Simulation summary

| Compound | Symmetry | Functional | Result |
|---|---|---|---|
| Ba11P10 | I4/mmm | r²SCAN+rVV10 | ΔHf -1.20 eV atom⁻¹ |
| CaYCo | C2/m | r2SCAN | 3d-projected local density of states at the Fermi level per eV per calcium atom 0.33; 4d-projected local density of states at the Fermi level per eV per yttrium atom 0.74; 3d-projected local density of states at the Fermi level per eV per cobalt atom 0.35 |
| Hf4N3S | P6_3/mmc | r2SCAN | Fermi-level DOS including spin-orbit effects 0.36 per eV per atom; E_coh with spin-orbit coupling 6.92 eV atom⁻¹ |
| SrRu2IrGa4 | R-3m | r2SCAN | Ga 4p orbital occupancy per atom 2.2; occupied Ga 4p band centre relative to EF -3.36 eV |
| Y2Ni4GaSi3 | P-4m2 | r2SCAN | small-sphere absorption in water over the 400–700 nm range 23 μm²/μm³; small-sphere absorption in water over the 700–1350 nm range 7.3 μm²/μm³ |
| La4P3O4 | Amm2 | r2SCAN | wavelength of the dip in reflectivity 620 nm; reflectance at the dip 17 % |
| Zr2SnP | R3m | r2SCAN | plasma energy 4.20 eV; Fermi-surface rms average of vF 5.63 ×10⁵ m/s; ρλ 17.3 ×10⁻¹⁶ Ω m²; minimum plasma frequency 3.45 eV; largest principal plasma frequency 4.53 eV; resistivity–mean free path product along the best axis 14.8 ×10⁻¹⁶ Ω m² |
| YZrN2 | P4/mmm | r2SCAN | ΔHf -1.92 eV atom⁻¹ |